Computed values

With DD-RSH-CAM, we obtain for N replacing C in 15R-SiC (3a position with (x, y, z) = (0, 0, 0.58)) a (+/0) defect level above the top of the valence band of 3.03 eV and a donor ionization energy (+/0) of 0.05 eV. Experimentally, SiC (15R, R3m) has a defect level below the conduction band of 53 meV (for N, donor, shallower sites, Hall effect) and a defect level below the conduction band of 0.1 eV (for N, donor, deeper level, cubic site). Calculations on the (011) α-SnSe surface (outermost layer Sn, subsurface Se) with r²SCAN+rVV10 yield a surface energy γ of 0.44 J/m^2. With HSE06, we obtain for the (110) stannite HgCu2SiTe4 surface (outermost layer HgSiTe2, subsurface Te, from the bulk band edges) an ionization potential (IP) of 5.18 eV. Calculations on a Se vacancy defect in In3Sc2YSe6 in C2/m (Wyckoff 4i, x = 0.28, y = 0, z = 0.8, growth conditions giving the defect its lowest formation energy) with r²SCAN+rVV10 with HSE06 band edges (remark: further charges may be stable) yield a formation energy (E_F = E_g/2) of 2.59 eV. Calculations on a Cu interstitial in wurtzite BeSe with r²SCAN with HSE06 band edges yield a (+/0) defect level above the top of the valence band of 3.03 eV, a donor ionization energy (+/0) of 1.09 eV, an acceptor ionization energy (0/−) of 3.23 eV and a (0/−) defect level below the bottom of the conduction band of 0.90 eV. Calculations on N on S's site in MgZn3S4 in P-43m (in the growth that favours it most) with r²SCAN with HSE06 band edges yield a defect formation energy ΔH_D,q (q = +2, E_F = E_V) of 2.51 eV, a defect formation energy ΔH_D,q (q = 0, E_F = E_V) of 2.64 eV and a defect formation energy ΔH_D,q (q = -1, E_F = E_V) of 3.42 eV. With r2SCAN, we obtain for the (100) C15 Ni2Ca surface (outermost layer a half-occupied layer of Ni, subsurface Ca) a directionally averaged tensile surface stress of 1.9 N/m. With r2SCAN, we obtain for a neutral O vacancy defect in monazite NdPO4 (4e site (0.41, 0.21, 0.12), under O-rich conditions) an unrelaxed formation energy E_f of 5.40 eV and a change in the non-4f part of the net moment of 0.0 μ_B. Calculations on an As-on-S antisite defect in CuGeAsS in R3m with r²SCAN with HSE06 band edges yield an acceptor ionization energy (0/−) of 0.13 eV and a (0/−) defect level below the bottom of the conduction band of 0.26 eV. With r²SCAN+rVV10, we obtain for V2NiS5 in Cmcm a monolayer thickness excluding van der Waals radii of 4.04 angstrom, a layer strain upon isolation from the bulk of -0.2 %, a center-to-center distance between adjacent layers in the bulk of 6.02 angstrom and a closest interlayer contact distance of 3.48 angstrom. Calculations on Sn as a dilute alloying solute in Ni4YAs2 in P42/mnm with r2SCAN (remark: it replaces As) yield a heat of solution ΔH_sol at the solubility limit of 1.09 eV and a solute misfit volume of 8.2 Å³ per solute atom. Calculations on the (100) TiGe surface in Pnma (outermost layer Ti, subsurface Ge) with r2SCAN yield a vacuum work function of 3.13 eV.